Calculated properties

crystal	space group	theory	remark	alloy formation enthalpy from the Fm-3m parent compounds MnAu₂Zn and FeAu₂Zn [meV per atom]
Zn₂Au₄FeMn	P4/mmm, no. 123	MS2	doubtful: it includes the strain energy of another functional's geometry	-3.918